{"formula": "the gas-phase ligand exchange ScBr3 + SiCl(CH3)3 → ScBr2Cl + SiBr(CH3)3", "xc": "ωB97X-D3(BJ)", "first reactant's reacting Sc–Br bond length [Å]": 2.41, "Sc–Br Mayer bond order in the first reactant (reacting bond)": 1.12, "Hirshfeld charge of Sc in the first reactant [e]": 0.59, "d(Si–Cl) of the reacting bond in the second reactant [Å]": 2.08, "Mayer bond order (MBO) of the reactive Si–Cl bond in the second reactant": 1.09, "Hirshfeld charge on Si in the second reactant [e]": 0.39}